First-principles data

Q: What does r²SCAN+rVV10 give for NaYI₃ (P6̄c2)?
A: The heat of formation is -1.39 eV atom⁻¹.

Task: estimate the r²SCAN+rVV10 result for Nb₂Se (P4/nmm).
Answer: total magnetic moment per atom 0.00 Bohr magnetons per atom

Task: estimate the r²SCAN, for the best-conducting or the mean polarisation result for BaGa₂Al₂ (I4/mmm) (remark: above a zero of ε1 at 1.16 eV that is too damped to count).
Answer: lowest plasmon energy (best-conducting or mean polarization) 12.32 eV

Task: estimate the r2SCAN result for Y₅In₃ (P6₃/mcm).
Answer: theoretical density 5.57 g/cm^3, decomposition energy ΔE_d (compound minus competing phases) 21 meV per atom, cohesive energy 4.01 eV atom⁻¹ and electronic DOS g(E_F) 1.19 per eV per atom